{"compound": "LaO₆SrTaZn", "space_group": "F4̄3m, No. 216", "method": "MACE-MPA-0+D3(BJ) (machine-learned potential)", "lowest optical phonon at the zone centre (negative if imaginary) [cm⁻¹]": -235.9}